Calculated properties

orthorhombic gallium monoxide (GaO) (space group Pbca, orthorhombic)
functional: r2SCAN+rVV10
heat of formation: -1.8 eV atom⁻¹